First-principles data

With SG4, we obtain for HfTiIr2Cu2Ga2 (P-4m2) a formation energy from the elements of -0.5 eV/atom.
With hybrid DFT (HSE06), we obtain for SrZrAs2O8 (C2/m, No. 12) a formation energy from the elements of -2.3 eV/atom.
With PET-MAD-S 1.6 (machine-learned potential), we obtain for Cs5H4F (C2/m, No. 12) a formation energy from the elements of -0.8 eV/atom.
Calculations on In3GaN3Sb (R3m, No. 160) with DFT (r2SCAN) yield a formation energy from the elements of 0.0 eV/atom.
With r²SCAN+rVV10, we obtain for SnPbSe2 (P6_3mc, No. 186) a formation energy from the elements of -0.4 eV/atom.
With optB88-vdW, we obtain for SrPtZn2Si (I4mm) a formation energy from the elements of -0.6 eV/atom.
Calculations on PdSnSe3 (C2/m, No. 12) with revTPSS (remark: doubtful: it includes the strain energy of another functional's geometry) yield a formation energy from the elements of -0.3 eV/atom.
Calculations on Zr8MgAl (P4/m, No. 83) with DFT (LDA) (remark: doubtful: it includes the strain energy of another functional's geometry) yield a formation energy from the elements of -0.1 eV/atom.
With MACE-MPA-0 (machine-learned potential), we obtain for InBPSb (R3m, No. 160) a formation energy from the elements of 0.3 eV/atom.
Calculations on AgCu (Pmma) with PBEsol+D3(BJ) (remark: doubtful: it includes the strain energy of another functional's geometry) yield a formation energy from the elements of 0.1 eV/atom.
Calculations on BaPdAgGa (R3m, No. 160) with DFT (LDA) yield a formation energy from the elements of -0.5 eV/atom.
With DFT (r2SCAN), we obtain for CoNbO3 (R-3, No. 148) (remark: not the ground state) a formation energy from the elements of -2.1 eV/atom.
With MACE-MPA-0 (machine-learned potential), we obtain for MgHgTh2N4 (Pmm2, No. 25) a formation energy from the elements of -0.9 eV/atom.
Calculations on MgAgInAl (Cm) with hybrid DFT (HSE06) (remark: doubtful: it includes the strain energy of another functional's geometry) yield a formation energy from the elements of 0.0 eV/atom.
Calculations on RaGa2H6 (R3m, No. 160) with PET-MAD-S 1.6 (machine-learned potential) yield a formation energy from the elements of -0.1 eV/atom.
Calculations on GaAl2B2P5 (Imm2, No. 44) with DFT (PBEsol) yield a formation energy from the elements of -0.3 eV/atom.
With DFT (PBEsol), we obtain for Cs2MnF2Cl4 (I4/mmm) a formation energy from the elements of -1.9 eV/atom.
Calculations on Mo2CoP (Amm2, No. 38) with SCAN+rVV10 (remark: doubtful: it includes the strain energy of another functional's geometry) yield a formation energy from the elements of -0.2 eV/atom.
With DFT (r2SCAN), we obtain for Ca2ZrSnN4 (P2/m, No. 10) a formation energy from the elements of -1.1 eV/atom.
Calculations on TiNbNi8Ga2 (P-1, No. 2) with DFT (LDA) (remark: doubtful: it includes the strain energy of another functional's geometry) yield a formation energy from the elements of -0.4 eV/atom.
Calculations on Ca4SSe3 (P4/mmm, No. 123) with PET-OMAD-S (machine-learned potential) yield a formation energy from the elements of -2.1 eV/atom.
With MS-B86bl, we obtain for Fe2AlSi (P4/mmm, No. 123) a formation energy from the elements of -0.4 eV/atom.
Calculations on In6P3BiSb2 (P3m1, No. 156) with DFT (r2SCAN) yield a formation energy from the elements of -0.2 eV/atom.
Calculations on CsRbNa2ZrTiO6 (Amm2, No. 38) with r²SCAN+D3(BJ) (remark: doubtful: it includes the strain energy of another functional's geometry) yield a formation energy from the elements of -2.7 eV/atom.
With DFT (LDA), we obtain for Ge5Se4Te (I4/mmm, No. 139) (remark: doubtful: it includes the strain energy of another functional's geometry) a formation energy from the elements of -0.2 eV/atom.
Calculations on ZnSnSb2 (I-42d) with DFT (r2SCAN) yield a formation energy from the elements of -0.1 eV/atom.
Calculations on ZnAlSbS (R3m) with DFT (PBEsol) yield a formation energy from the elements of -0.4 eV/atom.
Calculations on Ni4Ga4SiGe (C2/m, No. 12) with SevenNet-0 (machine-learned potential) yield a formation energy from the elements of -0.4 eV/atom.
With hybrid DFT (HSE06), we obtain for HfNi2Cu (P4/mmm, No. 123) (remark: doubtful: it includes the strain energy of another functional's geometry) a formation energy from the elements of -0.3 eV/atom.
Calculations on MoRu (Pmmn, No. 59) with DFT (PBEsol) yield a formation energy from the elements of 0.1 eV/atom.
With BEEF-vdW, we obtain for Hg2Mg3S2Te3 (Imm2) a formation energy from the elements of -0.7 eV/atom.
Calculations on Mo3S4SeTe (Cm, No. 8) with r²SCAN+D3(BJ) yield a formation energy from the elements of -0.9 eV/atom.